Simulation summary

DFT (r2SCAN) run on tetragonal MnPd₅Sb in No. 123 finished: formation energy = -0.43 eV/atom
r2SCAN+rVV10 run on monoclinic Rb₅UTe₅ in No. 12 finished: formation energy = -1.08 eV/atom
r2SCAN+rVV10 run on monoclinic C₁₀H₁₀LiNO₃ in No. 5 finished: formation energy = -0.39 eV/atom
DFT (r2SCAN) run on rhombohedral Ca₃MgNi₁₄ in No. 160 finished: formation energy = -0.11 eV/atom